Calculated properties

HSE06 gives Be$_{2}$SeS (space group P-4m2) an aa component of the lattice thermal conductivity tensor at 300 K (phonon Boltzmann equation, DFT-HSE06) of 92.93 W m⁻¹ K⁻¹, a lattice contribution to the thermal conductivity along b at 300 K (Boltzmann transport, HSE06 hybrid functional) of 92.93 W m⁻¹ K⁻¹, a HSE06 κ$_{ph}$(300 K) along the crystallographic c axis from the Peierls–Boltzmann equation of 66.79 W m⁻¹ K⁻¹, a cutoff MFP giving half of the total lattice thermal conductivity at 300 K by the BTE with the HSE06 hybrid functional of 223.6 nm, a Tr(κ$_{L}$)/3 of the isotope-pure crystal at 300 K from the phonon Boltzmann equation with HSE06 of 112.93 W m⁻¹ K⁻¹ and a 4-phonon scattering normalised by total scattering for heat-transporting modes at 300 K (phonon Boltzmann equation, HSE06 hybrid DFT) of 4.5 %. r²SCAN predicts that BeScAlTiO6 (space group Pna21) has an energy relative to the most stable decomposition products of 6 meV atom⁻¹. r²SCANh gives IrInLi$_{2}$S$_{4}$ (space group R-3m) a theoretical minimum vertical gap between the valence and conduction bands of 2.38 eV, a ρ of 5.42 g/cm^3 and an energy relative to the most stable decomposition products of 61 meV atom⁻¹. r²SCAN predicts that Al$_{3}$GaAs$_{4}$(10-10) (space group P6$_{3}$mc) has a surface formation energy of 0.69 J/m^2. r²SCAN predicts that Zn4SiO6 (space group P21) has a minimum principal strain per unit electric field along the polar axis of -6.4 pC/N, a maximum thickness-shear electromechanical coupling coefficient k² of 12.4 %, a largest transverse piezoelectric stress coefficient e$_{31}$,f of a film clamped in plane of 0.96 C/m2 and a largest ratio of the squared effective piezoelectric coefficient e$_{31}$,f to the absolute permittivity of 12.8 GPa. Boltzmann equation in PET-MAD, on a structure that the potential relaxed and DFT didn't gives cesium stannate (space group Cmce) (temperature: 300) a wave-like tunneling fraction of κ$_{L}$ at 300 K from the Boltzmann transport equation with a machine learning potential of 29.50 %, a relative weight of the four-phonon channel in the scattering of phonons that carry heat, from MLIP-based Boltzmann transport at 300 K of 19.1 %, a MFP below which phonons contribute 50% of κ$_{lat}$ at 300 K (ML potential, BTE) of 5.4 nm, a κ$_{lat}$ (a axis, 300 K, MLIP-BTE) of 1.04 W m⁻¹ K⁻¹, a MLIP-based phonon thermal conductivity in the b direction at 300 K from Boltzmann transport theory of 0.51 W m⁻¹ K⁻¹ and a lattice contribution to the c-axis thermal conductivity at 300 K from Boltzmann transport theory with a machine learning potential (MLP) of 0.64 W m⁻¹ K⁻¹. r²SCAN predicts that CuPt$_{7}$(331) (space group Fm-3m) has a surface formation energy of 1.99 J/m^2. r²SCAN gives the (120) surface of TiNbRu2 (space group Cmmm) a workfunction of 4.47 eV. strained cells' levels (r²SCAN, without spin-orbit coupling) predicts that Ca4SbBr5 (space group Cmmm) (temperature: 300, bands: hse06, carriers: holes, doping: 19) has a hole deformation potential Ξ$_{h}$ of 1.4 eV. r²SCAN gives Co2OsGe4 (space group I41/a) a net magnetic moment μ of 0.00 μB/atom. r²SCAN+rVV10, for the best-conducting or the mean polarisation gives Bi$_{8}$Se (space group P-3m1) a lowest plasmon energy ħω_p (highest-conductivity or averaged polarization) of 5.38 eV. HSE06 gives CuBS$_{2}$ (space group I-42d) an E$_{form}$ of -0.46 eV/atom.